According to PET-OMAD-S+D3(BJ) (machine-learned potential), germanium at the gallium position (site 4 of 4) in Ga4HgSb4Se (space group R3m, no. 160) (1 out of 16) has a substitution energy of 0.58 eV. According to DFT (PBEsol), the (10-10) surface of In3Cu2Y3 (space group P-62m, no. 189) (12.9 Å slab) has a density of states within about 0.2 eV of the Fermi level of 0.811 states/eV per atom. At the DFT (r2SCAN) level, a neutral vacancy on the silver sublattice (site 2 of 3) in Ag5IrSc6 (space group Immm, no. 71) (24-atom supercell, elemental reference states) shows a formation energy of 1.10 eV. According to BEEF-vdW, neutral antisite indium on the tantalum sublattice (site 2 of 2) in In2Ta3Se6 (space group C2, no. 5) (supercell size: 33 atoms) has a density of states within about 0.4 eV of the Fermi level of 0.219 states/eV per atom. At the PET-OMat-S (machine-learned potential) level, Al8Au4Pt3Ag (space group P1, no. 1) shows a shear modulus (Hill average) of 37.17 GPa, a Young's modulus (Hill average) of 100.3 GPa, a highest zone-centre vibration of the computed cell of 341.9 cm⁻¹, a Poisson's ratio (Hill average) of 0.349, a longitudinal speed of sound in a polycrystal of 3.932 km/s and a transverse speed of sound in a polycrystal of 1.896 km/s. According to r²SCAN+SOC, molybdenum at the vanadium position (next to 4 Al and 8 V) in Al3V5 (space group C2/m, no. 12) (1 out of 20) (remark: doubtful: it includes the strain energy of another functional's geometry) has a substitution energy of 0.15 eV. According to DFT (LDA), the (11-20) surface of AgBaSi (space group P6_3/mmc, no. 194) (10.9 Å slab) (remark: doubtful: it includes the strain energy of another functional's geometry) has a surface energy of 0.97 J/m2. According to r²SCAN+SOC, a neutral Te-on-Zn antisite in CdZn3S3Te (space group R3m) (32-atom cell, from the pure elements) (remark: doubtful: it includes the strain energy of another functional's geometry) has a formation energy of 3.43 eV. According to hybrid DFT (HSE06), magnesium at the titanium position in Fe2TiZr (space group P4/mmm, no. 123) (1 out of 8) (remark: doubtful) has a substitution energy of 1.37 eV. According to DFT (PBEsol), the (010) surface of AlCoNb (space group Pnma, no. 62) (7.7 Å slab) has a density of states within about 0.2 eV of the Fermi level of 0.745 states/eV per atom. According to DFT (r2SCAN), the (110) surface of NiVO4 (space group C2/c) (13.6 Å film) (remark: doubtful: the run may have ended in a false, metastable or unconverged electronic or spin state) has a net magnetic moment of 0.22 μB/atom. According to HSEsol, a germanium substitutional in hcp Al (space group P6_3/mmc, no. 194) (1.39% Ge doping) (remark: doubtful) has a density of states within about 0.4 eV of the Fermi level of 0.427 states/eV per atom. According to vdW-DF-C09, the (001) surface of Cs2Po5 (space group C2/m, no. 12) (10.6 Å slab) has an ionization energy of 3.01 eV. According to hybrid DFT (HSE06), the (100) surface of TaYGe (space group P4/nmm, no. 129) (4.0 Å slab) (remark: doubtful: it includes the strain energy of another functional's geometry) has a surface energy of 1.84 J/m2. According to DFT (r2SCAN), molybdenum at the germanium position in tetragonal GeO2 (1 out of 16) has a net spin moment of the cell of 2 μB. According to MN15-L, Mo3Ti (space group Fm-3m, no. 225) has a calculated band gap of 0.00 eV. At the hybrid DFT (HSE06) level, Y2OsNiSi4 (space group Pm) shows a density of states within about 0.4 eV of the Fermi level of 0.360 states/eV per atom. At the SevenNet-0 (machine-learned potential) level, As substituting for Te (next to 3 Bi and 3 Ge) in hexagonal Ge2Bi2Te5 (space group P-3m1) (1 in 20) (remark: doubtful: it includes the strain energy of another functional's geometry) shows a substitution energy of 0.76 eV. According to DFT (r2SCAN), neutral antisite hafnium on the titanium sublattice (site 1 of 2) in Zn4Ti3Hf (space group P4/mmm, no. 123) (supercell size: 32 atoms) has a mean outward shift of the defect site's first shell of neighbours of 0.071 Å and a largest shift of a host atom of 0.075 Å. At the DFT (PBEsol) level, the (100) surface of Co2Zn2Ga (space group P4/mbm) (11.8 Å film) shows a net magnetic moment of 0.13 μB/atom. At the RS-DDH level, C substituting for S (site 1 of 3) in AgCd2GaS4 (space group Pmn21) (1 in 16) shows a calculated gap between filled and empty levels of 1.251 eV, a net spin moment of the cell of 2 μB and a largest spin moment on one atom of 0.650 μB. According to PET-OMat-S+D3(BJ) (machine-learned potential), the (010) surface of Cd3STe2 (space group Imm2) (13.3 Å film) has a surface energy of 0.36 J/m2. At the DFT (PBEsol) level, silver at the silicon position (site 1 of 2) in SiO2 (space group Ibam, no. 72) (1 out of 18) shows a net spin moment of the cell of 1 μB and a largest spin moment on one atom of 0.150 μB. At the r²SCAN+D3(BJ) level, Cu substituting for Mg in MgV2O6 (space group C2/c) (1 in 4) shows a net spin moment of the cell of 1 μB and a largest spin moment on one atom of 0.696 μB.